harmonic transition-state theory on rev-vdW-DF2 run on the reaction CH3CH2CH2C* → CH3CH2CHC* + H* on Ru(10-11) (remark: this method missed its lab check on barriers) finished: log10 of the forward rate constant in s⁻¹ at 200 °C = 8.8, log10 of the forward rate constant in s⁻¹ at 300 °C = 9.6, log10 of the forward rate constant in s⁻¹ at 400 °C = 10.1, lg(k_rev/s⁻¹) at 300 °C, site-normalised, unit coverages = 7.8
r2SCAN on r2SCAN+rVV10 geometries run on gaseous titanium tetrachloride (TiCl4), Ti atom (bonded to 4 Cl), molecule in isolation finished: ground-state Bader charge of Ti = 1.99 e, Ti Bader charge (core-hole state, incl. hole charge) = 1.73 e
r2SCAN on r2SCAN+rVV10 geometries run on clean Co(0001) surface, O atom (bonded to O, and to Co of the surface) of intact adsorbed O2, adsorbed at a surface density of 1.19 × 10¹⁴ per cm² (remark: at best metastable, as a reacted form is lower) finished: ground-state Bader charge of O = -0.46 e, O Bader charge (core-hole state, incl. hole charge) = -0.38 e, ground-state local spin moment of O = 0.21 μB, spin magnetic moment localised on the oxygen site with the core-level vacancy present = -0.02 μB, change in adsorbate Bader electron population from the ground state to the core-hole state (overestimates electron transfer) = 0.84
r2SCAN+rVV10//rev-vdW-DF2 run on N2 adsorbed on Al-terminated θ-CuAl2(001) (remark: the same calculation in rev-vdW-DF2 missed its lab check; the surface itself rearranges) finished: surface binding energy of the adsorbate, E_b (negative if bound) = -0.38 eV, energy of formation from NH3(g) and H2(g) = 1.61 eV
HSE06 on r2SCAN+rVV10 geometries run on titanium-doped HfO2 in the polar Pca2_1 phase, Ti on 6.25% of cation sites, lattice-matched to the polar phase's (111) plane under -1% biaxial strain, own minimum-energy orientation, cation disorder from a single Hf30Ti2O64 SQS (remark: not checked against measurements) finished: computed energy band gap (counting any defect levels) = 4.71 eV
rev-vdW-DF2//r2SCAN+rVV10 run on Si(111):Cl with one Cl per top Si, etch step Cl(g) → Cl (on the site's own Si), with the surface's Si-Si and Si-Si (the named bond) parted (the first reaction of Cl• near the Si-Si back bond of (*Si)2SiCl2; once the site has reacted with 1 Cl2), surface area of 1.15 nm² per cell (remark: r2SCAN+rVV10 missed its lab check on barriers; an adsorbed atom starts beneath the surface; another bond may react more easily; includes the strain of a crowded layer; semilocal DFT tends to lower or remove radicals' barriers; without the halogen atom's spin-orbit coupling) finished: energy of the transition state relative to the isolated reactants = -0.35 eV
PBE0-D3(BJ)//ωB97X-D3(BJ) run on gaseous Ir(EtCp), name: (ethylcyclopentadienyl)iridium finished: singlet energy relative to the triplet (without ZPE) = 0.31 eV
CCSD(T)//ωB97X-D3(BJ) run on gas-phase dissociative ionization e⁻ + YHEt2 → YHEt + C2H5⁺ + 2 e⁻ (remark: not checked against measurements) finished: thermodynamic energy threshold E_thr at 0 K = 10.98 eV
ωB97M-V//ωB97X-D3(BJ) run on gaseous SF, name: sulfur monofluoride finished: S(3p) character of the hole left by vertical ionisation = 88 %, F(2p) character of the hole left by vertical ionisation = 11 %, hole-orbital RMS radius (vertical ionisation) = 1.3 angstrom
r2SCAN+rVV10//rev-vdW-DF2 run on the reaction CHCHC* → CHC* + CH* on Hf/N-terminated HfN(100) (remark: the same calculation in rev-vdW-DF2 missed its lab check; the program warned about an electronic state) finished: reaction barrier measured from the adsorbed reactant = 1.94 eV
optB88-vdW//rev-vdW-DF2 run on MoO(C2H5)F3* dissociation to MoO(C2H4)F3* + H* at the (110) surface of molybdenum (remark: this method puts whole depositions too far uphill) finished: energy of reaction with all species adsorbed separately = -0.55 eV
harmonic transition-state theory on rev-vdW-DF2 run on CHCO* dissociation to CCO* + H* at the (111) surface of copper (remark: this method missed its lab check on barriers) finished: log10 of the forward rate constant in s⁻¹ at 200 °C = 4.8, log10 of the forward rate constant in s⁻¹ at 300 °C = 6.2, log10 of the forward rate constant in s⁻¹ at 400 °C = 7.2, lg(k_rev/s⁻¹) at 300 °C, site-normalised, unit coverages = 5.8
r2SCAN+rVV10//rev-vdW-DF2 run on SiHCl* → SiH* + Cl* on Ni/Si-terminated NiSi(111) (remark: the same calculation in rev-vdW-DF2 missed its lab check) finished: reaction barrier measured from the adsorbed reactant = 0.24 eV
dielectric-dependent r2SCAN hybrid on r2SCAN geometries run on GaAs (space group F-43m), As-site S at the As core of the 90° Lomer dislocation, Burgers vector 1/2⟨110⟩, line along ⟨110⟩, glide plane (001), core structure: 5/7 ring, one defect per 16.0 Å of line (remark: the same calculation in r2SCAN missed its lab check in Si; includes the potential of a charged line, which depends on the cell; the crystal between the cell's cores is strongly sheared) finished: segregation energy to the dislocation for charge state +1, sign chosen so that positive means attraction = 0.38 eV
r2SCAN ΔSCF on r2SCAN+rVV10 geometries run on α-cristobalite SiO2(101) surface with 4.9 single silanol groups per nm², C atom (in C7H12NOZr; bonded to 3 H and N; one of 2 alike) of the adsorbed product of the step O-Zr(C5H5)(NMe2)2* + H2O → O-Zr(C5H5)(NMe2)(OH)* + HNMe2 (earlier: ZrCp(NMe2)3 binds at O-H and loses NMe2 as HNMe2), adsorbed at a surface density of 0.61 × 10¹⁴ per cm² (remark: not checked against measurements; the product may have lower forms) finished: C 1s BE shift vs. C bonded to 3 H and N in ZrCp(NMe2)3(g) = 0.20 eV, initial-state part of the C 1s shift (relative to C bonded to 3 H and N in gaseous ZrCp(NMe2)3) = 0.68 eV, final-state (screening) part of the C 1s shift (relative to C bonded to 3 H and N in gaseous ZrCp(NMe2)3) = -0.48 eV
PBEsol ΔSCF on r2SCAN geometries run on InGaZnO4 (space group P2/m), Al incorporated on the Ga sublattice adjacent to an O vacancy, Ga and Zn ordered in rows, charge +2, on the O site with 1 Ga at 1.94 Å and 3 In at 2.21 to 2.23 Å, atom: Al with 4 O at 1.73 to 1.81 Å, part of the defect (remark: such values missed their lab check, which had only other elements) finished: Al 2p XPS chemical shift vs. Al on the Ga site (q = 0) = 0.37 eV
r2SCAN+rVV10//rev-vdW-DF2 run on SiF4 on the mixed cobalt/silicon-terminated CoSi2 (110) surface (remark: the same calculation in rev-vdW-DF2 missed its lab check) finished: surface binding energy of the adsorbate, E_b (negative if bound) = -0.30 eV, ΔE_form with HF, SiH4 and H2 gases as the energy reference = -5.84 eV
DFT-LDA run on vacancy-compensated Ca-doped Pca2₁ Hf0.5Zr0.5O2, Ca on 3.12% of cation sites and vacancies on 1.56% of O sites, (001) film, ε_xx = ε_yy = -3%, single SQS cell (Zr16Hf15CaO63) (remark: not checked against measurements) finished: lattice parameter a = 5.043 angstrom, unit-cell parameter b = 4.851 angstrom, lattice constant c = 5.148 angstrom
transition-state theory on rev-vdW-DF2//r2SCAN+rVV10 run on amorphous HfO2 with 6.7 OH per nm², reaction O-H* + Hf(MeCp)2Me(OMe) → O-Hf(MeCp)2(OMe)* + CH4 (Hf(MeCp)2Me(OMe) = methoxo(methyl)bis(methylcyclopentadienyl)hafnium) at a full inhibitor layer of butylphosphonic acid (bound by BuPO3H2 + OH* → PC4H10O3* + H2O; 3.3 per nm²), less one molecule per cell,, 1.19 nm² cell, gas at 10 Pa (remark: not checked against measurements; a product has no bond to the surface, and might desorb; a surface atom is drawn up, over an unknown barrier; an unconfirmed saddle; one patch of a glass that a learned potential made; with estimated vibrations) finished: log10(k_rev/s⁻¹) at 250 °C = 1.4
PBEsol (partly with r2SCAN force constants) + T-matrix run on periclase (MgO), Au incorporated on the Mg sublattice, charge state -1 (remark: not checked against measurements; the defect's scattering is probably a little low; a weak resonance can come from the cell's size) finished: phonon frequency at the scattering resonance = 1.7 THz
HSE run on B-Ta2O5 (space group C2/c), Zn incorporated on the Ta sublattice (remark: not converged with the cell's size; the carriers may be the host's own; a charge may not be stable; the host's gap is unsure) finished: charge-state transition level (3+/2+) referenced to the VBM = 0.54 eV, charge-state transition level (3+/2+) under the CBM = 4.22 eV
ωB97M-V//ωB97X-D3(BJ) run on gaseous Ni(EtCp)(OH), name: (ethylcyclopentadienyl)(hydroxo)nickel finished: energy change of the anion on relaxation from the neutral geometry = -0.31 eV
HSE06 on r2SCAN geometries run on amorphous In-Ga oxide (In:Ga = 1:2), O atom (neighbours Ga at 1.86 Å (which has 4 O), Ga at 1.93 Å (5 O), Ga at 1.95 Å (3 O); 4.97 Å from the defect) at an O vacancy (charge +1; the missing O was bonded to 1 In and 2 Ga; nearest metals Ga at 1.7 Å, In at 1.9 Å, Ga at 2.3 Å, In at 2.7 Å and Ga at 3.5 Å) (remark: not checked against measurements; a learned potential made the glass; this form is never the stable one in HSE06) finished: contact hyperfine parameter for O-17 = -68.0 MHz, smallest-magnitude principal value of the ¹⁷O hyperfine tensor = -56.8 MHz, principal ¹⁷O hyperfine coupling constant of intermediate magnitude = -57.1 MHz, ¹⁷O HFC tensor principal value of greatest magnitude = -90.2 MHz
r2SCAN+rVV10//rev-vdW-DF2 run on CH3CH* → CH3* + CH* on Ru/Si-terminated RuSi(110) with the CsCl structure (remark: the same calculation in rev-vdW-DF2 missed its lab check) finished: reaction barrier measured from the adsorbed reactant = 1.17 eV